Simulation summary

## Bi2 Mn1 Na2 Zn1 in P-4m2
SevenNet-0 (machine-learned potential) results
E_f: -0.13 eV per atom